At the HSE06 level, Ba2CaMgGe2 in Pmc2_1 shows an alloy formation enthalpy from the Pnma parent compounds BaCaGe and BaMgGe of 11.97 meV per atom.